1. rocksalt MgO, lead substituting for magnesium, net spin 0 μB at charge +2 and 1 μB at charge +1: DD-r2SCAN + one-dimensional multiphonon theory with HSE06 coupling (remark: from an extrapolated curve; other routes probably dominate; such values missed their lab check badly, and real capture can be far faster) direct multiphonon capture cross-section at 300 K (electron capture at charge +2) 1.1e-20 cm²
2. theta-Al$_2$O$_3$, oxygen vacancy, on the O site with 3 Al neighbours at a mean 1.83 Å, net spin 1 μB at charge +1 and 0 μB at charge 0, in a metastable form at charge 0: DD-r2SCAN + one-dimensional multiphonon theory with HSE06 coupling (remark: one charge is never the lowest (negative U); other routes probably dominate; such values missed their lab check badly, and real capture can be far faster) direct multiphonon capture cross-section at 300 K (electron capture at charge +1) 1.1e-20 cm²
3. monoclinic HfO2 in P21/c, interstitial Ni, net spin 0 μB at charge 0 and 1 μB at charge -1: r2SCAN + one-dimensional multiphonon theory with HSE06 coupling (remark: one charge is never the lowest (negative U); one charge would lose its carrier to a band; from an extrapolated curve; such values missed their lab check badly, and real capture can be far faster) direct multiphonon capture cross-section at 300 K (electron capture at charge 0) 8.2e-18 cm²
4. 3C-SiC, cobalt substituting for silicon, net spin 3 μB at charge 0 and 4 μB at charge -1, in a metastable form at charge 0: r2SCAN + one-dimensional multiphonon theory with HSE06 coupling (remark: a lower electronic state was found; the spin is unsure; the carrier changes its orbital on the way; from an extrapolated curve; other routes probably dominate; such values missed their lab check badly, and real capture can be far faster) direct multiphonon capture cross-section at 300 K (electron capture at charge 0) 1.5e-17 cm², direct multiphonon capture cross-section at 300 K (hole capture at charge -1) 1.3e-15 cm²
5. wurtzite ZnO in P6$_3$mc, #186, complex formed by gallium substituting for zinc and a zinc vacancy, net spin 1 μB at charge 0 and 0 μB at charge -1: HSE06 + one-dimensional multiphonon theory (remark: such values missed their lab check badly, and real capture can be far faster) direct multiphonon capture cross-section at 300 K (electron capture at charge 0) 8.2e-19 cm², direct multiphonon capture cross-section at 150 K (electron capture at charge 0) 1.9e-19 cm², direct multiphonon capture cross-section at 450 K (electron capture at charge 0) 2.2e-18 cm², direct multiphonon capture coefficient at 300 K (electron capture at charge 0) 1.9e-11 cm³/s, activation energy of the capture cross-section near 300 K (electron capture at charge 0) 0.07 eV
6. hexagonal BN, nitrogen antisite on the boron site, net spin 0 μB at charge +2 and 1 μB at charge +1: HSE06 + one-dimensional multiphonon theory (remark: the repulsion is overstated; such values missed their lab check badly, and real capture can be far faster) direct multiphonon capture cross-section at 300 K (hole capture at charge +1) 7.1e-22 cm², direct multiphonon capture cross-section at 150 K (hole capture at charge +1) 1.1e-23 cm², direct multiphonon capture cross-section at 450 K (hole capture at charge +1) 4.9e-21 cm², direct multiphonon capture coefficient at 300 K (hole capture at charge +1) 5.3e-15 cm³/s, activation energy of the capture cross-section near 300 K (hole capture at charge +1) 0.13 eV
7. rutile TiO2 in P42/mnm, Ir on Ti's site, net spin 3 μB at charge +2 and 2 μB at charge +1: HSE06 + one-dimensional multiphonon theory (remark: depends on the cell's size; from an extrapolated curve; other routes probably dominate; such values missed their lab check badly, and real capture can be far faster) direct multiphonon capture cross-section at 300 K (electron capture at charge +2) 1.8e-21 cm², direct multiphonon capture cross-section at 150 K (electron capture at charge +2) 6.4e-22 cm², direct multiphonon capture cross-section at 450 K (electron capture at charge +2) 7.7e-21 cm², direct multiphonon capture coefficient at 300 K (electron capture at charge +2) 2.2e-14 cm³/s, activation energy of the capture cross-section near 300 K (electron capture at charge +2) 0.07 eV
8. α-quartz GeO$_2$, hydrogen in an interstitial position, net spin 1 μB at charge 0 and 0 μB at charge -1: HISS + one-dimensional multiphonon theory with HSE06 coupling (remark: one charge is never the lowest (negative U); one vibration describes it poorly; near or past the s-wave limit, so it only shows fast capture; such values missed their lab check badly, and real capture can be far faster) direct multiphonon capture cross-section at 300 K (electron capture at charge 0) 1.6e-13 cm²
9. monoclinic ZnGaInO$_4$ in P2/m, #10, complex formed by hafnium substituting for indium and the oxygen self-interstitial, with its cations ordered, on the In site with 6 O neighbours at a mean 2.19 Å, net spin 1 μB at charge +2 and 0 μB at charge +1: r2SCAN + one-dimensional multiphonon theory with HSE06 coupling (remark: one charge would lose its carrier to a band; other routes probably dominate; such values missed their lab check badly, and real capture can be far faster) direct multiphonon capture cross-section at 300 K (electron capture at charge +2) 5.9e-20 cm²
10. sinoite (Si$_2$N$_2$O), boron substituting for silicon, net spin 2 μB at charge +1 and 1 μB at charge 0: HISS + one-dimensional multiphonon theory with HSE06 coupling (remark: such values missed their lab check badly, and real capture can be far faster) direct multiphonon capture cross-section at 300 K (hole capture at charge 0) 2.4e-15 cm²
11. diamond cubic Si in Fd-3m, N on Si's site next to interstitial O, net spin 1 μB at charge 0 and 0 μB at charge -1: HISS + one-dimensional multiphonon theory with HSE06 coupling (remark: from an extrapolated curve; other routes probably dominate; such values missed their lab check badly, and real capture can be far faster) direct multiphonon capture cross-section at 300 K (hole capture at charge -1) 5.5e-22 cm²
12. wurtzite GaN in P63mc, Be on Ga's site next to Ca on Ga's site, net spin 1 μB at charge -1 and 0 μB at charge -2: HSE06 + one-dimensional multiphonon theory (remark: the pair isn't bound at some charges; depends on where the coupling is taken; such values missed their lab check badly, and real capture can be far faster) direct multiphonon capture cross-section at 300 K (electron capture at charge -1) 6.7e-22 cm², direct multiphonon capture cross-section at 150 K (electron capture at charge -1) 5.1e-23 cm², direct multiphonon capture cross-section at 450 K (electron capture at charge -1) 5.1e-21 cm², direct multiphonon capture coefficient at 300 K (electron capture at charge -1) 1.7e-14 cm³/s, activation energy of the capture cross-section near 300 K (electron capture at charge -1) 0.12 eV